Computed values

## isolated neutral C–Hf diatomic system, lowest state identified, spin-unrestricted SCF
scalar-relativistic CCSD(T) results
remark: unlike r2SCAN's
excess of α over β electrons at an interatomic distance of 0.25 Å: 2
excess of α over β electrons at an interatomic distance of 0.35 Å: 2
excess of α over β electrons at an interatomic distance of 0.6 Å: 2
excess of α over β electrons at an interatomic distance of 0.9 Å: 0.00
excess of α over β electrons at an interatomic distance of 1.2 Å: 2

## zinc-blende GaAs (F-43m), Na on Ga's site, charge -2, no free-carrier scattering, 1e20 defects/cm³
HSE06 (partly with r²SCAN force constants) + T-matrix and Boltzmann transport results
remark: the same calculation in r2SCAN missed its lab check on dopants that give free carriers
avg. phonon-defect scattering rate (ΔM only, f = 0.5 THz): 0.0046 ns⁻¹
avg. phonon-defect scattering rate (ΔM only, f = 1 THz): 0.081 ns⁻¹
avg. phonon-defect scattering rate (ΔM only, f = 1.5 THz): 0.52 ns⁻¹
avg. phonon-defect scattering rate (ΔM only, f = 2 THz): 3.0 ns⁻¹
avg. phonon-defect scattering rate (ΔM only, f = 3 THz): 25 ns⁻¹
avg. phonon-defect scattering rate (ΔM only, f = 4 THz): 6.1 ns⁻¹

## [FeCl₆]3- in aqueous media, high-spin octahedral, S = 5/2
ωB97M-V/SMD//B3LYP-D4 with no outer waters results
intrinsic atomic orbital (IAO) charge of the Fe atom: 1.65 e
mean IAO partial charge on the Cl ligands: -0.77 e
spin population on Fe: 4.21

## a free-standing (100) film of 6 cation layers cut from rutile (P42/mnm) GeO2, bare
r²SCAN+rVV10 results
remark: not checked against measurements
cation sublattice layer spacing L1–L2 (L1 at the surface, both faces averaged): 2.201 angstrom
cation sublattice layer spacing L2–L3 (L1 at the surface, both faces averaged): 2.208 angstrom
cation sublattice layer spacing L3–L4 (L1 at the surface, both faces averaged): 2.205 angstrom

## the second intermediate in the aqueous cleavage of the Zn-O bond of Zn(OH)(H2O)2-OSn(OH)3 (a cluster model of an oxide of In, Ga, Zn or Sn, such as IGZO or ITO) by oxalic acid, 3 further explicit waters, etchant at 1 mol/L, a path on which the metal first binds the new group; at this point: with the bond whole and a new group other than water on the metal
B3LYP-D4/C-PCM results
distance between the central Zn and the leaving O: 2.057 angstrom

## metathesis reaction B(CH₃)₃ + Si₂H₆ → BH(CH₃)₂ + CH₃SiH₂SiH₃ in the gas phase
PBE0-D3(BJ)//ωB97X-D3(BJ) results
remark: not checked against measurements
molar reaction enthalpy Δ_rH at T = 298 K: 13.3 kJ/mol

## wurtzite AlN co-doped with Ca (8.33% of cation sites) and Ta (4.17% of cation sites), no applied stress, one SQS realization with cell contents Al₄₂Ca₄Ta₂N₄₈
r²SCAN+rVV10 results
mean Born effective charge of Al, ⊥ c: 2.57 e
mean Z*_∥(Al), parallel to c: 2.72 e
mean Born effective charge of Ca, ⊥ c: 2.20 e
mean Z*_∥(Ca), parallel to c: 2.25 e
mean Born effective charge of Ta, ⊥ c: 3.64 e
mean Z*_∥(Ta), parallel to c: 4.15 e

## CH₃O(ads) on Ir(211), simulation cell of 1.09 nm² in the surface plane
rev-vdW-DF2 results
adlayer formation energy per adsorbate at 9.1 nm⁻², from CH₄(g), H₂O(g) and H₂(g): 0.99 eV
adlayer formation energy per adsorbate at 11.0 nm⁻², from CH₄(g), H₂O(g) and H₂(g): 1.34 eV

## cubic BAs (No. 216), 30° Shockley partial dislocation, Burgers vector 1/6⟨112⟩, line along ⟨110⟩, glide plane (111), core structure: glide set, with its core atoms paired along the line, dipole array with cores 16 Å apart
r2SCAN results
remark: not checked against measurements
lower end of the bond-angle range at the B core: 87 deg
upper limit of the bond-angle range at the B core: 130 deg
(ΔV/V_bulk)_min of the atomic Voronoi cells at the B core: -8.0 %
maximum change in atomic Voronoi volume relative to bulk at the B core: 12.6 %

## interstitial Bi atom in OSG (SiCOH) with two methyl groups per three Si atoms, total charge +2, E_F halfway between the band edges, sample mean over cells with the metal at each cell's lowest-energy site
HSE06 on r²SCAN geometries results
remark: not checked against measurements; the glass is a bond-switching model
solution energy relative to a free bismuth atom: 2.56 eV

## cubic TiN (No. 225), H bound to the Ti vacancy, H neighboring 1 N, incl. Ti vacancy formation, μ_H from H₂(g), μ_Ti from pure Ti
RPBE on rescaled r²SCAN geometries results
remark: not checked against measurements
dissolution energy neglecting zero-point vibrations: 3.44 eV
heat of solution with the ZPE correction calculated in r2SCAN: 3.60 eV

## amorphous Si₃N₄ with 4.3×10¹⁴ cm⁻² NH₂ and 4.3×10¹⁴ cm⁻² NH, reaction N-[C3H7Cl2Si]* + HfCl4 → N-HfCl3* + [C3H7Cl2Si]Cl at a full inhibitor layer of trichloro(propyl)silane (bound by Si(nPr)Cl3 + H* → SiC3H7Cl2* + HCl; 2.6 per nm²), less one molecule per cell,, 1.16 nm² periodic slab, gas held at 10 Pa
transition-state theory on rev-vdW-DF2//r²SCAN+rVV10 results
remark: not checked against measurements; an unconfirmed saddle; its edge-sharing tetrahedra may be unusually reactive; one patch of a glass that a learned potential made; the slab has a lower form; with estimated vibrations
log10 of the site-normalised net rate (s⁻¹) at 150 °C, parallel reactions not considered: -15.3
log10 of the site-normalised net rate (s⁻¹) at 250 °C, parallel reactions not considered: -12.7
log10 of the site-normalised net rate (s⁻¹) at 350 °C, parallel reactions not considered: -10.9

## gaseous SF4Br, name: bromotetrafluorosulfur
r²SCAN-D4//ωB97X-D3(BJ) results
remark: not checked against measurements
vertical detachment energy (VDE) of the anion: 4.38 eV

## gas-phase reaction BCl2(iPr-amd) → BCl2 + iPr-amd, iPr-amd: N,N'-diisopropylacetamidinato
CCSD(T)//PBE0-D3(BJ) results
remark: not checked against measurements
bond dissociation enthalpy (BDE) at 298 K: 522.1 kJ/mol

## CH₂CNHC adsorbate on Ru(0001)
rev-vdW-DF2 results
remark: this method missed its lab check
formation energy w.r.t. CH₄(g) + NH₃(g) + H₂(g): 3.07 eV

## orthorhombic LaSn (No. 63), cell edges c, a, b in order of increasing length
RPBE + Boltzmann transport with electron-phonon scattering results
remark: the same calculation in r2SCAN missed its lab check on Hall coefficients for a constant mean free path; so anisotropic that a polycrystal's value can lie far from the mean
normal Hall coefficient at 295 K (low field along a, negative for n-type conduction): 1.56 ×10⁻¹⁰ m³/C
weak-field ordinary Hall coefficient at 295 K with the magnetic field along the b axis: 7.00 ×10⁻¹⁰ m³/C
normal Hall coefficient at 295 K in a weak magnetic field parallel to c (negative for n-type conduction): 6.75 ×10⁻¹⁰ m³/C
direction-averaged ordinary low-field Hall coefficient R_H at 295 K (negative for electrons): 5.10 ×10⁻¹⁰ m³/C
phonon-limited μ_H at 295 K (from directional averages): 8.3 cm2/V·s